Relaxed structures from a DFT study of N on O's site in amorphous In-Zn oxide (In:Zn = 5:1)

They can include metastable forms and reference structures, such as a clean host or a free molecule. Learned potentials proposed many of the starting structures, and made any amorphous part.

A periodic cell (In60O102Zn12), relaxed in r2SCAN:
174
Lattice="13.2563 0 0 0 13.2563 0 0 0 13.2563" pbc="T T T"
O 2.381 1.931 0.105
O 3.136 12.374 0.14
O 10.145 1.635 0.155
In 11.861 6.119 0.199
In 1.41 8.311 0.355
In 1.067 3.576 0.74
O 10.679 11.972 0.684
O 7.416 7.297 0.863
O 11.276 8.172 0.894
O 0.07 9.97 0.934
In 11.914 0.562 1.014
In 4.163 0.932 1.014
O 9.852 5.833 1.042
O 3.1 9.686 0.977
O 7.805 3.578 1.096
In 3.997 5.22 1.071
Zn 9.3 8.065 1.093
O 2.717 6.901 1.242
O 0.625 13.007 1.19
In 1.686 11.23 1.398
In 6.456 11.088 1.621
O 4.891 3.083 1.847
O 13.087 2.26 1.877
O 13.008 5.133 1.91
In 9.357 2.356 2.026
O 2.352 4.295 2.319
In 3.936 8.318 2.295
O 5.306 12.792 2.305
O 0.771 7.913 2.539
Zn 1.401 6.053 2.63
O 4.911 6.398 2.587
In 12.195 8.742 2.745
O 10.634 0.744 2.776
O 3.008 1.124 2.785
O 5.826 9.371 2.83
O 7.965 11.83 2.841
In 6.644 3.627 2.898
In 6.769 7.28 2.884
In 10.053 11.884 2.872
In 0.951 0.779 3.06
In 9.687 5.802 3.144
O 8.785 7.792 3.062
O 10.538 9.91 3.079
O 10.348 3.804 3.209
O 7.736 1.894 3.296
In 12.405 3.686 3.335
O 2.441 11.239 3.3
In 3.537 3.069 3.453
O 7.61 5.356 3.642
O 12.829 12.494 3.641
In 6.88 0.091 3.818
O 11.221 7.115 4.007
In 3.841 12.651 3.994
O 3.247 8.62 4.211
Zn 1.371 8.233 4.386
O 13.137 2.002 4.542
O 5.306 3.901 4.597
O 1.946 6.209 4.66
In 9.692 8.772 4.664
O 13.134 9.456 4.713
In 0.923 11.352 4.75
In 11.569 0.492 4.838
O 6.018 7.428 4.899
O 5.039 0.889 4.968
O 5.469 11.588 5.002
O 10.265 12.151 4.956
O 2.008 13.207 4.964
In 5.841 9.55 5.08
O 12.65 4.666 5.248
O 2.649 2.966 5.364
In 3.843 6.996 5.356
In 6.585 5.454 5.632
O 7.851 0.065 5.7
O 7.953 9.677 5.659
In 1.412 4.599 5.97
In 11.633 6.389 5.977
In 4.718 2.622 6.149
O 8.093 3.915 6.074
In 1.234 1.38 6.206
O 9.616 6.951 6.195
O 10.631 1.868 6.278
In 8.948 11.472 6.391
O 10.443 9.608 6.513
In 8.386 1.925 6.594
O 4.365 8.799 6.625
Zn 11.89 3.35 6.668
O 1.335 10.655 6.68
In 5.893 12.869 6.732
O 12.785 13.226 6.661
O 4.753 5.804 6.78
In 12.555 9.651 6.831
O 12.892 7.603 7.049
O 6.314 1.69 7.241
O 0.473 3.026 7.321
In 9.005 5.175 7.424
O 7.32 6.464 7.415
O 2.143 5.727 7.495
O 11.076 4.864 7.58
In 8.744 8.365 7.563
In 3.067 10.058 7.855
O 4.559 11.726 7.94
O 7.347 11.88 7.897
O 2.075 0.605 7.994
In 11.187 0.601 7.969
O 4.04 3.087 8.01
In 5.526 7.577 8.007
Zn 0.797 12.204 7.968
O 10.084 12.047 8.165
O 6.99 8.983 8.409
O 9.185 1.38 8.563
In 0.886 6.932 8.588
O 12.649 10.768 8.642
O 7.531 3.702 8.945
In 3.541 4.899 8.858
In 5.75 2.555 9.138
O 1.667 8.759 9.094
In 1.111 2.034 9.222
O 9.22 6.066 9.335
O 9.815 8.883 9.315
O 4.476 9.155 9.291
In 6.054 10.659 9.263
O 2.128 11.411 9.285
O 12.575 0.962 9.435
In 8.482 12.794 9.467
In 3.587 12.911 9.505
O 5.293 6.153 9.568
In 10.807 10.647 9.664
O 5.436 0.669 9.799
O 13.038 5.709 9.764
In 11.084 5.262 9.89
In 7.267 5.53 10.015
O 1.932 3.648 10.162
O 2.549 6.288 10.17
In 8.785 2.667 10.341
In 0.693 10.274 10.424
O 10.709 3.311 10.511
O 7.703 11.132 10.476
O 4.77 3.814 10.594
In 3.252 8.165 10.596
O 2.437 0.979 10.733
O 10.325 12.41 10.913
O 4.85 11.664 10.951
Zn 12.152 13.126 10.986
O 8.028 0.869 11.138
In 9.495 7.884 11.081
O 11.957 9.68 11.164
In 1.089 5.29 11.372
Zn 4.726 5.66 11.504
O 7.618 6.988 11.517
Zn 6.098 0.017 11.59
In 3.334 2.729 11.621
O 7.776 4.06 11.616
O 0.302 11.958 11.605
O 10.688 6.323 11.685
O 2.183 9.504 11.811
Zn 11.666 2.756 12.041
O 4.487 7.499 12.137
Zn 7.714 10.495 12.251
O 12.68 1.179 12.374
In 1.436 0.221 12.466
In 3.991 10.601 12.506
O 5.251 1.584 12.605
O 12.855 4.203 12.556
O 0.372 6.9 12.566
O 2.673 4.542 12.714
Zn 6.241 7.93 12.713
O 9.28 9.365 12.674
In 9.223 13.108 12.65
Zn 6.37 3.152 12.878
O 5.705 5.021 13.095
O 5.98 9.905 13.139
In 11.45 10.087 13.116
In 8.045 5.445 13.219
O 7.374 12.272 13.168

A periodic cell (In60NO101Zn12, charge +1), relaxed in r2SCAN:
174
Lattice="13.2563 0 0 0 13.2563 0 0 0 13.2563" pbc="T T T"
In 1.526 8.33 0.048
O 2.339 1.841 0.099
Zn 6.312 2.647 0.222
O 10.15 1.593 0.267
In 11.896 6.079 0.37
O 5.518 4.433 0.626
O 7.664 7.097 0.622
O 3.124 9.668 0.71
O 10.664 11.954 0.657
In 1.121 3.52 0.826
In 4.092 0.644 0.913
In 3.809 5.603 0.911
O 11.313 8.211 0.869
O 0.183 9.8 0.905
In 11.901 0.493 1.038
O 8 3.42 0.959
Zn 9.35 8.208 0.998
O 0.598 12.906 1.174
O 10.136 5.489 1.309
In 1.735 11.186 1.329
In 6.564 11.148 1.437
O 2.423 7.155 1.584
O 13.093 2.215 1.894
O 13.235 5.112 2.044
O 5.465 2.075 2.101
In 9.489 2.428 2.219
O 5.213 12.572 2.168
O 2.665 4.189 2.251
In 3.941 8.707 2.299
O 4.938 6.707 2.411
O 5.95 9.441 2.476
In 12.372 8.829 2.635
O 7.958 12.256 2.614
O 2.929 0.931 2.661
In 6.649 3.862 2.651
In 6.904 7.518 2.674
O 10.719 0.747 2.846
Zn 1.553 5.864 2.832
O 8.917 7.966 2.91
In 10.005 11.934 2.889
In 0.912 0.676 3.067
O 10.741 10.031 3.104
O 2.622 11.025 3.174
In 3.735 2.729 3.34
In 12.482 3.642 3.398
O 7.607 5.533 3.45
In 9.768 5.878 3.354
In 6.747 0.561 3.498
O 10.445 3.829 3.467
O 7.873 2.331 3.569
O 11.501 7.161 3.71
O 12.852 12.367 3.68
In 3.875 12.544 3.93
O 0.605 9.128 4.028
O 5.104 4.169 4.135
O 3.662 8.458 4.287
In 4.391 6.34 4.46
O 13.218 1.931 4.558
O 2.292 6.041 4.607
In 9.893 8.828 4.626
In 1.002 11.125 4.601
O 4.985 0.943 4.743
O 6.237 7.649 4.814
In 11.639 0.435 4.906
O 2.019 13.05 4.909
O 10.251 12.162 4.974
O 5.312 11.488 5.097
O 12.859 4.684 5.217
Zn 1.96 8.068 5.183
O 2.802 2.935 5.305
O 9.333 6.728 5.435
In 5.269 9.48 5.406
O 7.707 0.327 5.513
In 7.27 5.907 5.582
In 12.123 6.751 5.641
O 8.518 9.844 5.845
In 1.581 4.545 6.014
In 1.392 1.335 6.148
In 4.809 3.41 6.128
O 10.633 1.941 6.226
O 11.25 8.711 6.25
O 8.408 4.274 6.327
O 5.191 5.64 6.343
In 8.717 11.881 6.278
In 8.374 2.2 6.404
Zn 12.025 3.354 6.54
O 0.586 7.628 6.463
In 5.712 13.14 6.54
O 1.248 10.686 6.63
O 12.747 0.105 6.742
O 3.689 8.583 6.763
O 6.223 2.078 6.968
In 12.89 9.447 7.221
O 0.587 2.973 7.269
In 9.575 5.715 7.358
O 6.262 9.315 7.454
O 2.177 5.609 7.63
N 11.702 6.06 7.627
O 7.456 6.824 7.638
In 8.28 8.779 7.594
In 5.184 7.452 7.715
O 4.352 11.781 7.822
O 7.138 12.162 7.757
Zn 0.668 12.242 7.927
O 2.006 0.576 8.01
In 11.077 0.741 7.973
O 3.928 3.272 7.995
O 11.361 4.542 7.962
In 2.843 9.975 8.065
O 9.919 12.182 8.088
O 9.041 1.555 8.512
In 0.633 6.709 8.5
O 12.504 10.957 8.7
O 0.971 8.779 8.853
In 5.626 2.647 9.016
O 7.281 3.874 9.025
In 5.85 10.794 9.027
O 9.611 9.028 9.13
In 1.013 2.04 9.191
In 3.328 4.845 9.203
O 9.332 6.067 9.413
O 5.05 6.287 9.413
O 1.977 11.391 9.356
In 8.316 12.949 9.377
In 3.474 12.959 9.393
O 12.421 1.094 9.497
O 4.397 9.185 9.454
O 5.382 0.729 9.566
In 10.63 10.768 9.595
In 7.223 5.887 9.718
O 12.908 5.798 10.071
O 7.637 11.07 10.137
In 11.03 5.179 10.187
O 2.301 6.412 10.216
In 8.531 2.831 10.295
O 1.819 3.608 10.268
In 0.54 10.174 10.412
O 2.338 0.956 10.708
O 4.687 3.809 10.683
In 3.798 7.685 10.728
O 4.822 11.797 10.788
O 7.402 7.648 10.883
O 10.202 12.47 10.873
O 10.361 3.385 10.952
In 9.493 7.976 10.964
Zn 12.066 13.12 10.957
O 7.915 0.968 11.127
O 11.71 9.563 11.063
Zn 6.006 0.09 11.393
In 1.011 5.273 11.49
O 2.345 9.218 11.524
O 7.503 4.621 11.568
In 3.264 2.68 11.681
O 0.094 11.793 11.693
Zn 7.624 10.449 11.94
Zn 5.593 4.97 11.975
O 10.321 6.297 11.973
In 3.978 10.561 12.194
Zn 11.528 2.705 12.288
In 1.322 0.158 12.404
O 12.624 1.118 12.376
O 4.739 6.786 12.399
O 5.135 1.469 12.529
Zn 6.425 7.886 12.577
O 9.245 9.431 12.6
In 9.175 13.156 12.644
O 12.752 4.175 12.709
O 0.307 6.865 12.697
O 2.538 4.555 12.779
O 5.928 9.808 12.826
In 11.437 10.125 13.038
O 7.356 12.189 12.959
In 8.627 5.286 13.172
O 3.028 12.259 13.176

A periodic cell (In60NO101Zn12, charge +1), relaxed in HSE06:
174
Lattice="13.2563 0 0 0 13.2563 0 0 0 13.2563" pbc="T T T"
O 2.341 1.854 0.096
In 1.516 8.343 0.05
Zn 6.276 2.675 0.242
O 10.137 1.558 0.266
In 11.893 6.079 0.36
O 5.514 4.465 0.599
O 7.638 7.095 0.62
O 3.112 9.674 0.727
O 10.692 11.928 0.669
In 1.107 3.526 0.814
In 4.096 0.654 0.935
In 3.805 5.604 0.885
O 11.328 8.221 0.885
O 0.187 9.804 0.909
In 11.909 0.479 1.04
O 8 3.442 0.968
Zn 9.364 8.133 0.999
O 0.603 12.909 1.182
O 10.1 5.615 1.29
In 1.731 11.188 1.331
In 6.589 11.158 1.501
O 2.439 7.153 1.554
O 13.107 2.216 1.897
O 13.229 5.103 2.041
O 5.421 2.123 2.097
In 9.485 2.4 2.195
O 2.659 4.204 2.218
O 5.243 12.603 2.19
In 3.959 8.683 2.275
O 4.941 6.703 2.41
O 5.955 9.424 2.435
O 2.933 0.956 2.676
In 6.66 3.844 2.671
In 6.906 7.511 2.674
In 12.355 8.845 2.65
O 7.964 12.213 2.725
O 10.727 0.733 2.833
Zn 1.563 5.864 2.806
O 8.909 7.964 2.927
In 10.018 11.931 2.916
In 0.92 0.68 3.068
O 10.738 10.033 3.153
O 2.61 11.085 3.173
In 3.716 2.772 3.313
In 9.767 5.884 3.349
In 12.482 3.638 3.388
O 10.452 3.839 3.375
O 7.867 2.287 3.503
O 7.605 5.522 3.461
In 6.774 0.53 3.562
O 11.502 7.158 3.718
O 12.866 12.386 3.698
In 3.883 12.561 3.942
O 0.612 9.155 3.994
O 5.104 4.167 4.131
O 3.664 8.463 4.263
In 4.399 6.355 4.453
O 13.211 1.931 4.551
O 2.307 6.034 4.59
In 9.887 8.812 4.649
In 1.012 11.143 4.591
O 5.023 0.902 4.773
O 6.242 7.664 4.806
In 11.647 0.447 4.914
O 2.028 13.069 4.917
O 10.253 12.2 4.989
Zn 1.938 8.064 5.125
O 5.302 11.468 5.103
O 12.867 4.677 5.202
O 2.809 2.949 5.288
O 9.337 6.71 5.426
In 5.254 9.472 5.41
O 7.734 0.354 5.574
In 7.281 5.92 5.583
In 12.133 6.747 5.636
O 8.573 9.851 5.907
In 1.584 4.547 6.001
In 1.392 1.342 6.142
In 4.815 3.42 6.107
O 11.277 8.699 6.236
O 10.639 1.941 6.265
O 5.213 5.658 6.317
In 8.74 11.892 6.3
O 8.409 4.278 6.357
O 0.591 7.625 6.441
In 8.371 2.208 6.514
Zn 12.04 3.355 6.549
O 1.253 10.668 6.602
In 5.727 13.121 6.56
O 12.747 0.111 6.742
O 3.725 8.582 6.755
O 6.21 2.098 6.969
In 12.908 9.434 7.203
O 0.602 2.965 7.257
In 9.588 5.731 7.348
O 6.267 9.317 7.476
O 2.117 5.593 7.638
N 11.706 6.052 7.609
O 7.471 6.839 7.635
In 8.268 8.8 7.641
In 5.205 7.455 7.715
O 4.369 11.793 7.825
O 7.154 12.158 7.773
O 11.39 4.579 7.949
Zn 0.675 12.227 7.893
O 1.995 0.585 8.006
In 11.087 0.725 7.978
O 3.934 3.334 7.962
In 2.847 9.95 8.044
O 9.937 12.171 8.112
O 9.043 1.527 8.547
In 0.591 6.707 8.492
O 12.513 10.934 8.672
O 0.974 8.768 8.84
In 5.589 2.67 8.996
In 5.828 10.798 9.04
O 7.279 3.828 9.058
In 1.005 2.038 9.184
In 3.297 4.857 9.194
O 9.596 9.041 9.178
O 1.99 11.373 9.301
O 9.328 6.047 9.396
O 5.046 6.277 9.387
O 4.382 9.18 9.443
In 8.341 12.905 9.398
In 3.445 12.956 9.378
O 5.314 0.764 9.53
O 12.412 1.115 9.494
In 10.676 10.748 9.611
In 7.223 5.849 9.696
O 12.881 5.809 10.079
In 11.013 5.168 10.191
O 2.293 6.413 10.217
O 7.588 11.076 10.161
In 8.519 2.788 10.324
O 1.795 3.611 10.254
In 0.573 10.19 10.397
O 2.334 0.967 10.703
O 4.653 3.805 10.668
In 3.778 7.692 10.712
O 4.788 11.817 10.79
O 10.347 3.373 10.94
O 7.371 7.595 10.869
O 10.22 12.449 10.88
In 9.431 7.932 10.962
Zn 12.095 13.121 10.957
O 7.897 0.917 11.132
O 11.796 9.632 11.085
Zn 5.936 0.155 11.322
In 0.995 5.285 11.482
O 2.356 9.227 11.538
O 7.496 4.614 11.567
O 0.189 11.849 11.627
In 3.234 2.691 11.67
Zn 5.574 4.975 11.946
O 10.303 6.287 11.958
Zn 7.617 10.435 11.963
In 3.981 10.577 12.218
Zn 11.529 2.696 12.273
In 1.342 0.176 12.418
O 12.622 1.114 12.394
O 4.709 6.789 12.371
O 5.125 1.467 12.545
Zn 6.396 7.879 12.569
O 9.263 9.378 12.57
In 9.201 13.114 12.65
O 12.736 4.184 12.707
O 0.312 6.862 12.715
O 2.51 4.555 12.767
O 5.899 9.796 12.796
In 11.414 10.091 13.049
O 7.466 12.098 13.069
In 8.589 5.287 13.179
O 3.04 12.269 13.207

A periodic cell (In60O102Zn12), relaxed in HSE06:
174
Lattice="13.2563 0 0 0 13.2563 0 0 0 13.2563" pbc="T T T"
O 2.372 1.933 0.099
O 3.119 12.374 0.145
O 10.108 1.585 0.195
In 11.864 6.13 0.185
In 1.409 8.316 0.361
In 1.066 3.584 0.748
O 10.69 11.948 0.696
O 7.413 7.28 0.865
O 11.28 8.185 0.902
O 0.089 9.972 0.913
In 11.902 0.561 1.025
In 4.148 0.924 1.016
O 9.852 5.851 1.021
O 3.091 9.69 0.976
O 7.806 3.596 1.123
In 3.986 5.243 1.065
Zn 9.298 8.052 1.077
O 0.61 13.004 1.193
O 2.714 6.922 1.252
In 1.682 11.236 1.396
In 6.461 11.1 1.628
O 13.098 2.259 1.88
O 4.904 3.091 1.87
O 13.011 5.117 1.91
In 9.351 2.34 2.036
O 2.371 4.304 2.306
In 3.946 8.337 2.291
O 5.307 12.795 2.309
O 4.922 6.433 2.546
O 0.738 7.905 2.537
Zn 1.4 6.053 2.628
O 10.645 0.728 2.788
O 3.001 1.135 2.781
In 12.177 8.732 2.759
O 5.835 9.384 2.832
In 6.649 3.627 2.915
In 6.775 7.286 2.882
O 7.961 11.842 2.852
In 10.042 11.88 2.88
In 0.951 0.776 3.06
In 9.68 5.8 3.116
O 8.788 7.789 3.063
O 10.548 9.914 3.117
O 10.353 3.811 3.174
O 7.728 1.89 3.281
In 12.402 3.678 3.33
O 2.442 11.274 3.287
In 3.539 3.076 3.444
O 7.613 5.357 3.653
O 12.857 12.501 3.673
In 6.884 0.099 3.827
O 11.202 7.098 4.012
In 3.849 12.663 3.992
O 3.239 8.627 4.191
Zn 1.368 8.222 4.369
O 13.132 1.996 4.536
O 5.316 3.902 4.61
O 1.969 6.212 4.674
In 9.687 8.764 4.672
O 13.147 9.466 4.712
In 0.951 11.351 4.747
In 11.578 0.485 4.847
O 6.017 7.441 4.876
O 5.05 0.885 4.96
O 5.466 11.589 5.012
O 10.256 12.169 4.954
O 2.025 13.212 4.972
In 5.864 9.561 5.073
O 12.669 4.67 5.237
O 2.657 2.969 5.347
In 3.856 7.035 5.344
In 6.574 5.464 5.631
O 7.852 0.083 5.706
O 7.967 9.69 5.66
In 1.429 4.595 5.964
In 11.646 6.384 5.971
In 4.726 2.607 6.135
O 8.078 3.913 6.126
In 1.232 1.376 6.2
O 9.648 6.988 6.224
O 10.635 1.859 6.294
In 8.961 11.488 6.391
O 10.451 9.62 6.508
In 8.376 1.927 6.637
O 4.39 8.821 6.613
Zn 11.898 3.352 6.659
O 1.354 10.644 6.666
In 5.908 12.857 6.734
O 12.785 13.234 6.674
O 4.749 5.857 6.764
In 12.561 9.642 6.813
O 12.897 7.599 7.038
O 6.295 1.669 7.246
O 0.483 3.016 7.304
In 9.014 5.216 7.404
O 7.332 6.485 7.369
O 2.117 5.694 7.52
O 11.075 4.877 7.56
In 8.748 8.399 7.56
In 3.087 10.054 7.846
O 7.368 11.88 7.892
Zn 0.813 12.186 7.941
O 2.06 0.607 7.997
In 11.185 0.599 7.97
O 4.062 3.126 7.975
In 5.542 7.57 8.001
O 4.576 11.73 7.955
O 10.1 12.04 8.174
O 6.991 8.984 8.401
O 9.185 1.363 8.576
In 0.882 6.931 8.581
O 12.661 10.737 8.626
In 3.531 4.895 8.866
O 7.497 3.657 8.993
In 5.716 2.549 9.134
O 1.676 8.744 9.09
In 1.098 2.025 9.213
In 6.047 10.655 9.25
O 9.203 6.019 9.338
O 9.801 8.886 9.331
O 4.481 9.139 9.275
O 2.143 11.394 9.261
O 12.535 1.015 9.447
O 5.319 6.125 9.546
In 8.502 12.77 9.474
In 3.575 12.9 9.523
In 10.835 10.628 9.657
O 5.388 0.685 9.814
O 13.026 5.742 9.774
In 11.081 5.267 9.887
In 7.268 5.486 10.041
O 1.894 3.638 10.164
O 2.563 6.281 10.181
In 8.77 2.648 10.36
In 0.717 10.279 10.418
O 10.675 3.336 10.53
O 7.652 11.153 10.481
O 4.719 3.803 10.582
In 3.255 8.166 10.584
O 2.42 0.979 10.734
O 10.326 12.377 10.918
O 4.827 11.657 10.957
Zn 12.153 13.121 10.976
O 8.041 0.842 11.137
In 9.473 7.87 11.08
O 11.989 9.717 11.17
In 1.086 5.299 11.369
Zn 4.705 5.654 11.487
O 7.622 6.959 11.521
Zn 6.088 0.022 11.576
In 3.295 2.734 11.616
O 7.77 4.044 11.643
O 0.341 11.986 11.553
O 10.715 6.354 11.663
O 2.199 9.498 11.8
Zn 11.718 2.763 11.99
O 4.492 7.499 12.108
Zn 7.704 10.489 12.249
O 12.652 1.163 12.387
In 1.425 0.229 12.474
In 3.984 10.606 12.516
O 5.251 1.568 12.634
O 12.868 4.211 12.556
O 0.38 6.895 12.585
O 2.65 4.542 12.719
Zn 6.234 7.922 12.718
O 9.277 9.346 12.656
In 9.23 13.083 12.656
Zn 6.35 3.149 12.922
O 5.675 5.016 13.089
In 11.458 10.077 13.117
In 8.027 5.433 13.231
O 5.967 9.91 13.156
O 7.409 12.243 13.193

A periodic cell (In60O102Zn12), relaxed in r2SCAN:
174
Lattice="13.2563 0 0 0 13.2563 0 0 0 13.2563" pbc="T T T"
O 2.234 1.831 0.1
Zn 6.197 2.659 0.231
O 10.062 1.528 0.352
In 11.883 6.091 0.352
O 7.577 7.004 0.616
O 5.385 4.448 0.676
O 3.129 9.584 0.736
In 1.026 3.522 0.799
O 10.606 11.942 0.764
In 3.971 0.581 0.909
In 3.686 5.681 0.902
O 11.222 8.183 0.857
O 0.125 9.74 0.888
O 7.894 3.401 0.984
Zn 9.221 8.202 0.989
In 11.815 0.462 1.116
O 10.1 5.454 1.241
O 0.515 12.849 1.208
In 1.696 11.121 1.262
In 6.466 11.061 1.5
O 2.237 7.159 1.649
O 12.977 2.213 1.894
O 13.116 5.074 1.969
O 5.378 2.023 2.092
In 9.395 2.418 2.215
O 2.55 4.16 2.246
O 5.075 12.506 2.193
O 4.751 6.815 2.448
In 6.519 3.883 2.629
In 6.763 7.443 2.617
In 3.705 8.847 2.606
In 12.224 8.774 2.621
O 7.875 12.229 2.567
O 2.8 0.872 2.666
O 5.826 9.49 2.818
O 10.589 0.738 2.938
Zn 1.415 5.795 2.861
O 8.768 7.949 2.867
In 9.9 11.909 2.985
In 0.776 0.645 3.106
O 10.622 9.984 3.162
O 2.527 10.914 3.171
In 3.615 2.69 3.322
In 9.65 5.883 3.268
In 6.533 0.46 3.392
In 12.374 3.629 3.458
O 10.324 3.829 3.461
O 7.535 5.495 3.468
O 7.739 2.252 3.578
O 11.354 7.122 3.687
O 12.706 12.351 3.746
O 0.436 9.074 4.01
In 3.709 12.536 3.976
O 4.98 4.145 4.109
In 4.342 6.373 4.516
O 13.104 1.914 4.561
O 2.258 6.053 4.578
In 9.613 8.859 4.629
In 0.865 11.075 4.598
O 4.832 1.007 4.722
O 3.56 8.461 4.669
O 6.22 7.569 4.788
In 11.465 0.45 5.023
O 13.004 4.875 5.003
O 1.864 12.996 4.96
Zn 1.701 8.011 5.11
O 5.135 11.539 5.124
O 10.194 12.051 5.059
In 5.972 9.649 5.156
O 7.497 0.062 5.332
O 2.685 2.875 5.311
O 9.228 6.882 5.469
O 8.066 9.975 5.51
In 11.97 6.641 5.59
In 8.149 2.05 5.697
In 7.317 5.966 5.691
In 1.555 4.548 5.956
In 4.75 3.298 6.056
O 8.211 4.107 6.119
In 1.187 1.368 6.186
O 10.145 1.72 6.225
O 5.172 5.616 6.34
O 11.037 8.614 6.382
In 8.653 11.807 6.372
O 0.42 7.488 6.522
O 1.284 10.28 6.486
In 5.656 13.114 6.527
O 12.599 0.291 6.818
O 6.26 2.008 6.851
O 11.092 5.617 7.158
O 5.391 9.424 7.272
In 12.775 9.363 7.318
O 0.579 3.122 7.41
O 2.351 5.503 7.564
In 5.174 7.386 7.611
In 9.583 7.415 7.603
In 9.442 4.186 7.723
O 7.389 6.912 7.682
In 3.045 10.204 7.684
O 7.075 12.14 7.811
Zn 12.458 4.375 7.917
O 4.346 11.884 7.876
O 1.932 0.589 8.01
O 4.057 3.203 7.981
In 10.939 1.128 8.118
O 9.851 12.267 8.139
Zn 0.371 12.491 8.226
O 3.167 8.197 8.289
In 1.288 6.999 8.483
O 12.442 10.991 8.668
O 11.005 3.344 8.798
In 5.815 2.636 8.917
O 8.997 1.56 8.969
O 7.493 3.892 8.998
O 0.181 8.553 9.134
O 9.761 8.868 9.09
In 5.897 10.734 9.064
In 3.448 4.759 9.199
O 9.413 5.858 9.174
O 1.967 11.299 9.207
In 1.014 2.022 9.258
O 5.11 6.273 9.4
In 3.44 12.97 9.448
O 12.571 0.773 9.47
In 10.52 10.783 9.52
In 8.26 12.95 9.489
O 5.405 0.779 9.552
O 12.898 5.449 9.593
In 7.288 5.981 9.682
O 2.349 6.316 10.241
O 7.68 11.036 10.196
O 1.871 3.587 10.262
In 10.998 5.103 10.365
O 5.03 9.346 10.439
In 0.551 10.17 10.38
In 3.804 7.736 10.522
In 8.434 2.815 10.615
O 2.293 0.937 10.744
O 4.729 3.752 10.673
O 4.758 11.934 10.855
O 7.617 7.561 11.011
O 10.105 12.442 10.975
Zn 11.948 13.045 11.031
In 9.638 8.204 11.086
O 11.473 9.641 11.122
In 0.915 5.231 11.338
Zn 5.922 0.151 11.431
O 7.775 0.975 11.382
O 2.275 9.193 11.475
O 10.003 3.692 11.609
O 7.369 4.629 11.551
In 3.253 2.69 11.719
O 0.064 11.746 11.693
O 10.388 6.414 11.917
Zn 5.493 5.027 11.978
Zn 7.52 10.447 12.006
In 4.072 10.432 12.133
In 1.24 0.139 12.427
O 12.508 1.089 12.408
Zn 11.41 2.68 12.427
O 4.651 6.793 12.361
O 0.234 6.862 12.514
Zn 6.375 7.845 12.511
O 4.993 1.496 12.565
O 12.69 4.177 12.575
O 2.434 4.573 12.763
O 9.163 9.514 12.755
In 9.062 13.076 12.759
O 7.234 12.155 13.032
In 8.646 5.232 13.062
O 5.968 9.753 13.082
In 11.387 10.166 13.102
O 2.957 12.201 13.156
In 1.507 8.273 13.253
